Computed values

crystal, space group, system, functional, remark, surface energy γ [J/m^2]
CdCoOS, P4/nmm, "(101) surface, 10.2 Å film", DFT-LDA, doubtful: it includes the strain energy of another functional's geometry, 1.2
Bi2Co2ScTa(100), "Pmn2_1, orthorhombic", 4.3 Å thick, DFT (PBEsol), -, 1.5